Computed values

crystal	space group	case	functional	remark	surface energy [J/m²]
Mg4AgIn5(110) surface	P4/mmm	6.8 Å thick layer	PET-MAD-S 1.6 (machine-learned potential)	-	0.6
WRu2Ga(110) surface	P4/mmm	4.2 Å thick layer	hybrid DFT (HSE06)	doubtful: it includes the strain energy of another functional's geometry	2.4
Fe2TlS2(100) surface	I4/mmm	7.3 Å thick layer	DFT-LDA	doubtful: it includes the strain energy of another functional's geometry	1.2
Na3Ba3PBi2(10-10) surface	P-62m	7.2 Å thick layer	r²SCAN+SOC	doubtful: it includes the strain energy of another functional's geometry	0.6